compound, space group, case, method, on-site force constant of Pd (softest direction) [eV/Å²], on-site force constant of Pd (intermediate direction) [eV/Å²], on-site force constant of Pd (stiffest direction) [eV/Å²]
4H-SiC, P63mc, "Pd on Si's site, 4H polytype, hexagonal (h) Si site, charge +2", r²SCAN, 16.0, 16.3, 16.3